Formula; Symmetry; Case; Functional; Remark; Result
H2CuSe2O6; P21/c, No. 14; Li_Cu, site fraction 1/4; hybrid DFT (HSE06); not the ground state; "calculated E_LUMO − E_HOMO 0.000 eV; total spin magnetic moment of the cell 2 Bohr magnetons; maximum spin magnetic moment on a single atom 0.751 Bohr magnetons"
CdHg5SeTe5; P1; -; DFT (r2SCAN); -; calculated E_LUMO − E_HOMO 0.000 eV
CdSnAs2; P-4m2, No. 115; neutral V_Sn, simulation box of 32 atoms; BEEF-vdW; -; calculated E_LUMO − E_HOMO 0.000 eV
Al3B3As4Sb2; P3m1, No. 156; Zn_Al (site 3 of 3), 16.7% Zn doping; vdW-DF2; -; calculated E_LUMO − E_HOMO 0.000 eV
Ti4InN3; P63/mmc, No. 194; P_N (site 2 of 2), 4.17% P doping; BEEF-vdW; -; calculated E_LUMO − E_HOMO 0.000 eV
V2SiN2S2; P-6m2, No. 187; -; DFT (PBEsol); -; calculated E_LUMO − E_HOMO 0.000 eV
In2Ga3As2Sb3; Cm, No. 8; -; r²SCAN+SOC; -; calculated E_LUMO − E_HOMO 0.023 eV
Sb6S2Se3Te4; P1; neutral Sb-on-S antisite (site 1 of 2), 30-atom cell; rev-vdW-DF2; -; calculated E_LUMO − E_HOMO 0.000 eV
Ca3C3Cl2; Cmcm, No. 63; -; HSE12; -; calculated E_LUMO − E_HOMO 2.287 eV
rock-salt SnSe; Fm-3m; P substituting for Sn, 1 in 16; DFT (PBEsol); -; calculated E_LUMO − E_HOMO 0.000 eV
HfSeH2; R3m; neutral H vacancy (site 2 of 2), 32-atom cell; hybrid DFT (HSE06); -; calculated E_LUMO − E_HOMO 0.000 eV
InGa3N2As2; R3m; -; SCAN+rVV10; -; calculated E_LUMO − E_HOMO 0.000 eV
Ba2SiS4; Ama2, No. 40; Al_Si, site fraction 1/4; hybrid DFT (HSE06); doubtful: the run may have ended in a false, metastable or unconverged electronic or spin state; calculated E_LUMO − E_HOMO 0.000 eV
K2SnZrSe4; P2/m, No. 10; -; DFT (r2SCAN); -; calculated E_LUMO − E_HOMO 0.061 eV
Ti3InN; Pm-3m; Ge substituting for In, 12.5% Ge; hybrid DFT (HSE06); -; calculated E_LUMO − E_HOMO 0.000 eV
Ga8P2As3Sb3; Pm; -; BEEF-vdW; -; calculated E_LUMO − E_HOMO 0.000 eV
Ga2Al2NP3; R3m, No. 160; -; DFT (LDA); -; calculated E_LUMO − E_HOMO 0.000 eV
Sr3V2O8; R-3m; Sn substituting for V, 25% Sn; sX-LDA; doubtful: the cell's symmetry or starting geometry may have kept it from a lower structure; "calculated E_LUMO − E_HOMO 0.000 eV; maximum spin magnetic moment on a single atom 0.409 Bohr magnetons"
Mg2V2O7; C2/m, No. 12; neutral v_O (2-fold site), simulation box of 33 atoms; SOGGA; -; calculated E_LUMO − E_HOMO 0.395 eV
In5Ga2As3Sb4; Cm, No. 8; neutral Sb_In (site 5 of 5), simulation box of 42 atoms; hybrid DFT (HSE06); -; "calculated E_LUMO − E_HOMO 0.000 eV; maximum spin magnetic moment on a single atom 0.000 Bohr magnetons"
Ca3Mn2O7; Cmc21; Cl substituting for O (site 3 of 4), 1 in 28; HLE16; not the ground state; calculated E_LUMO − E_HOMO 0.000 eV
Cd2GeAs4; Pnma, No. 62; Bi_As (3-fold site), site fraction 1/16; PBEsol+D3; doubtful: the k-points may have missed a band edge, or a crossing of bands; calculated E_LUMO − E_HOMO 0.139 eV
Ta3Nb5P8; Amm2, No. 38; neutral V_Ta (site 1 of 2), simulation box of 32 atoms; r²SCAN+D3(BJ)-ATM; -; calculated E_LUMO − E_HOMO 0.000 eV
CaAgF4; C2/c; neutral F interstitial, 24-atom cell; DFT (r2SCAN); -; calculated E_LUMO − E_HOMO 0.164 eV
zinc-blende BeSe; F-43m; Ru substituting for Be, 1 in 27; DFT (LDA); -; calculated E_LUMO − E_HOMO 0.000 eV
C40 CrSi2; P6222; Te substituting for Cr, 1 in 9; DFT (PBEsol); -; calculated E_LUMO − E_HOMO 0.000 eV
SnSi10C; Pm; neutral Si vacancy (site 7 of 10), 48-atom cell; hybrid DFT (HSE06); -; calculated E_LUMO − E_HOMO 0.000 eV
Mg2GaAl3O8; R3m, No. 160; N_O (next to 3 Al and 1 Mg), site fraction 1/32; HISS; -; "calculated E_LUMO − E_HOMO 3.534 eV; total spin magnetic moment of the cell 1 Bohr magnetons; maximum spin magnetic moment on a single atom 0.659 Bohr magnetons"
KTl; Cmce, No. 64; -; DFT (LDA); -; calculated E_LUMO − E_HOMO 0.102 eV
Sr3Cu2Zn2Sb4; P-3m1, No. 164; -; HSE03; -; calculated E_LUMO − E_HOMO 0.000 eV
Si13C; Imm2, No. 44; P_Si (site 3 of 7), 7.69% P doping; mBEEF; -; calculated E_LUMO − E_HOMO 0.000 eV
Ga4N3P; I-42m; neutral P-on-N antisite (site 2 of 2), 32-atom cell; DFT (PBEsol); -; calculated E_LUMO − E_HOMO 0.000 eV